Calculated properties

Formula	Space group	Functional	Result
monoclinic Mn5SnO12	#12	r2SCAN+U+rVV10 shifted to the HSE06 gap	long-wavelength refractive index 2.42; electronic dielectric constant 5.88; n at 589 nm 2.58; optical birefringence (λ → ∞) 0.484; birefringence at 589 nm 0.564; Abbe number Vd 12
BaMgAgSb2	I-4m2	r2SCAN+rVV10	interband ε2 averaged over 800–2500 nm 9.2
tetragonal YPt7P2	#139	r2SCAN	NN Pt–P separation 2.41 Å; NN Y–Pt separation 2.83 Å
Li3USn2Te6	C2/m	r2SCAN+rVV10	Te 5s orbital occupancy per atom 1.7; occupied Te 5s band centre relative to the VBM -10.97 eV; Te 5p orbital occupancy per atom 4.5; occupied Te 5p band centre relative to the VBM -2.42 eV